Calculated properties

RS-DDH gives hexagonal magnesium boron nitride (+1% biaxial strain in (11-20), no Poisson relaxation) a calculated band gap of 3.22 eV.

r²SCAN predicts that FePt2Ni (P4/mmm) (-1.5% uniaxial strain along [001]) has a calculated band gap of 0.00 eV.

rSCAN gives Ga2AlP2As (Imm2) (+3% biaxial strain in (010), no Poisson relaxation) a calculated band gap of 1.64 eV.

optB86b-vdW predicts that the Sc-Zr-Ni-Zn compound ScZrNiZn (P4mm) has a calculated band gap of 0.00 eV.

BLYP predicts that the magnesium cadmium zinc sulfide MgCd2Zn2S5 (Imm2) (ε_biax = +1% in the (001) plane) has a calculated band gap of 1.53 eV.

r2SCAN+SOC predicts that the lead cadmium telluride Pb3CdTe4 (Pmmm) has a calculated band gap of 0.00 eV.

r2SCAN+rVV10 predicts that BiGaSeTe2 (R-3m) has a calculated band gap of 0.00 eV.

optB86b-vdW predicts that the yttrium zirconium nitride YZrN2 (R-3m) has a calculated band gap of 0.00 eV.

HSE06 predicts that cubic nickel diphosphide (Pa-3) has a calculated band gap of 0.00 eV. As measured, NiP2 (C2/c) has an optical gap of 0.73 eV (300 K, direct).

HSE06 gives Hf5Ta (P-62m) a calculated band gap of 0.00 eV.

PBEsol gives lithium niobite (LiNbO2) (uniaxial strain ∥ [11-20]: +2%) a calculated band gap of 1.45 eV.

HISS predicts that Pb5Se4Te (R-3m) has a calculated band gap of 0.94 eV.